- non-crystalline SiO₂-Al₂O₃ (molar ratio 85.7:14.3): r2SCAN+rVV10 (remark: a learned potential made the glass) density 2.300 g/cm³, Young's modulus 70.9 GPa, mean coordination of the cations 4.00, mean bond length 1.648 Å, formation energy -2.99 eV/atom